With r²SCAN, we obtain for NpB6O12 (R-3) (remark: the magnetic order is undecided) a total magnetic moment per atom of 0.1 Bohr magnetons per atom.